Simulation summary

Crystal; Space group; Theory; Result
RaSr2S3; P-3m1; r2SCAN; average volume per atom 30.3 A^3/atom
CdPbHg6Se8; Pm, monoclinic; HSE06; calculated band gap 0.54 eV